DFT results

## TiMoWNiGe8 (Pm)
LAK results
remark: doubtful: it includes the strain energy of another functional's geometry
alloy formation enthalpy from the Pm parent compounds TiMo2NiGe8 and TiW2NiGe8: -1.091 meV per atom